First-principles data

formula & symmetry & system & theory & result \\
\hline
Hf2NbAl & P4/mmm & neutral Al-on-Hf antisite, 32-atom cell & r2SCAN+rVV10 & DOS within ~0.4 eV of E$_F$ 0.817 states/eV per atom \\
LaNiAuSn2 & Cmme & Bi substituting for Sn (5-fold site), 1 in 12 & PBEsol & DOS within ~0.4 eV of E$_F$ 0.413 states/eV per atom \\
TiMo3Se2Te6 & P3m1 & - & r2SCAN+rVV10 & DOS within ~0.4 eV of E$_F$ 0.236 states/eV per atom \\
HfTaVSi$_6$ & P2, monoclinic & niobium-for-tantalum substitution, on 1 of 4 sublattice sites & PBEsol & DOS within ~0.4 eV of E$_F$ 0.295 states/eV per atom \\
NbSi7C8 & P-4m2 & - & r2SCAN & DOS within ~0.4 eV of E$_F$ 0.264 states/eV per atom \\
UCu2Ge2 & I4/mmm & Y substituting for U, 1 in 5 & PBEsol & DOS within ~0.4 eV of E$_F$ 1.168 states/eV per atom; spin polarisation in the vicinity of the Fermi level 71.70 %; total spin magnetic moment of the cell 10.07 μB; maximum atom-resolved spin moment 2.129 μB \\
V$_3$Cr$_2$ & I4/mmm, tetragonal & - & r2SCAN & DOS within ~0.4 eV of E$_F$ 1.177 states/eV per atom \\
VNi$_5$ & Cmmm, orthorhombic & neutral vanadium vacancy, supercell of 36 atoms & HSE06 & DOS within ~0.4 eV of E$_F$ 0.711 states/eV per atom \\